Calculated properties

TaSnSe₄ [P2/m], nanosheet, 1-layer-thick film
functional: DFT (LDA)
remark: doubtful: it includes the strain energy of another functional's geometry
ΔHf: -0.46 eV atom⁻¹

Be₂ZnCdO₄ [Pm]
functional: MACE-MPA-0 (machine-learned potential)
ΔHf: -1.95 eV atom⁻¹

ordered CdBr₀.₅Cl₁.₅ [Fmm2]
functional: SevenNet-l3i5+D3(BJ) (machine-learned potential)
ΔHf: -1.08 eV atom⁻¹

GaBNP [R3m]
functional: PET-OMAD-S+D3(BJ) (machine-learned potential)
ΔHf: -0.54 eV atom⁻¹

Ag4BrCl3 [Pm-3m]
functional: DFT-PBEsol
ΔHf: -0.40 eV atom⁻¹

Ga2CS [R3m]
functional: PW91
remark: doubtful: it includes the strain energy of another functional's geometry
ΔHf: -0.07 eV atom⁻¹

Zn₄SnSiGe₂N₈ [P1]
functional: PET-OMat-S (machine-learned potential)
ΔHf: -0.32 eV atom⁻¹

MnBi₂Te₄ [R-3m]
functional: SCAN
remark: doubtful: it includes the strain energy of another functional's geometry
ΔHf: -0.23 eV atom⁻¹

CoPdGe₂ [Pmn2₁]
functional: DFT-PBEsol
ΔHf: -0.34 eV atom⁻¹

WS2 [P63/mmc]
functional: rev-vdW-DF2
remark: doubtful: it includes the strain energy of another functional's geometry
ΔHf: -1.01 eV atom⁻¹
experiment: formation enthalpy -259.4 kJ/mol (C7, 298.15 K)

In₅GaAl₃Sb₃As₆ [P31m]
functional: PBE+D3(BJ)
remark: doubtful: it includes the strain energy of another functional's geometry
ΔHf: -0.15 eV atom⁻¹

ferroelectric LiTaO3 [R3c]
functional: DFT (LDA)
remark: doubtful: it includes the strain energy of another functional's geometry
ΔHf: -3.02 eV atom⁻¹
experiment: formation enthalpy -1419.2 kJ/mol (hexagonal, 298 K)

In₃GaSe₅S [P1]
functional: DFT (LDA)
ΔHf: -0.49 eV atom⁻¹

cobalt monoboride [Pnma]
functional: DFT-PBE
ΔHf: -0.40 eV atom⁻¹

HfZr3O8 [I-42m]
functional: DFT-PBEsol
ΔHf: -3.57 eV atom⁻¹

MnZnSe₂ [P3m1]
functional: PET-OMat-S (machine-learned potential)
ΔHf: -0.55 eV atom⁻¹